First-principles data

At the DFT-r2SCAN level, a GdRu2B2(010) slab in Fddd (8.9 Å film) shows a surface formation energy of 2.11 J/m2.
According to DFT-r2SCAN, V4MoAl in P4/mmm has an electronic density of states near the Fermi level (within about 0.4 eV) of 0.922 states/eV per atom.
At the DFT (LDA) level, the neutral point defect Va(Mo) in ZrMoSeTe3 in P3m1 (24-atom cell) shows an electronic density of states near the Fermi level (within about 0.4 eV) of 0.665 states/eV per atom.
At the r2SCAN+rVV10 level, the (110) surface of RuPtNi2Al4 in P4mm (6.4 Å film) shows a surface formation energy of 1.96 J/m2.